Simulation summary

Q: What does r²SCAN+rVV10 give for the reaction BH* → B* + H* (decomposition of an adsorbed fragment; the group's H moves to a surface Ge atom that is three or more bonds from its site) bridging neighbouring atoms of two dimers in one row (Ge and Ge) on otherwise clean 1 ML Ge/Si(001)-(2×1) (surface supercell of 2.36 nm²) (remark: a state with two lone dangling bonds may have a lower, spin-polarized form; its electronic state is in doubt; the reference surface relaxed to a lower form; the surface rearranged as it relaxed)?
A: The length of the new H-Ge bond in the product is 1.53 Å.